Simulation summary

Formula; Space group; System; Method; Calculated band gap [eV]
KB3S5; P1; under uniaxial strain of +2.4% in the [010] direction, other dimensions fixed; DD-PBE0; 4.46
MgPdZn2; P4/mmm; -; HISS; 0.00
Li6NO5I; F-43m; -; DD-r2SCANH; 7.50
anticotunnite lithium sulfide; -; -; DFT (LDA); 3.79